Computed values

Calculations on C6H6 adsorbed on Mo/Si-terminated tetragonal MoSi2(110) with r2SCAN+rVV10//rev-vdW-DF2 (remark: the same calculation in rev-vdW-DF2 missed its lab check on binding energies) yield an adsorption Gibbs free energy ΔG_ads(T, p) at T = 200 °C and p = 10 Pa, harmonic approximation of 0.32 eV, an adsorption Gibbs free energy ΔG_ads(T, p) at T = 300 °C and p = 10 Pa, harmonic approximation of 0.54 eV and an adsorption Gibbs free energy ΔG_ads(T, p) at T = 400 °C and p = 10 Pa, harmonic approximation of 0.76 eV.
Calculations on adsorbed AlCl2I on θ-CuAl2(101) with mixed Al/Cu termination with RPBE//rev-vdW-DF2 (remark: the same calculation in rev-vdW-DF2 missed its lab check on binding energies) yield an adsorption Gibbs free energy ΔG_ads(T, p) at T = 200 °C and p = 10 Pa, harmonic approximation of 0.47 eV, an adsorption Gibbs free energy ΔG_ads(T, p) at T = 300 °C and p = 10 Pa, harmonic approximation of 0.72 eV and an adsorption Gibbs free energy ΔG_ads(T, p) at T = 400 °C and p = 10 Pa, harmonic approximation of 0.98 eV.